DFT results

| compound | symmetry | theory | enthalpy of mixing ΔH_mix from the Fd-3m end members TaCr2 and NbCr2 [meV atom⁻¹] |
|---|---|---|---|
| TaNbCr4 | No. 119 | RPA@r²SCAN | -0.041 |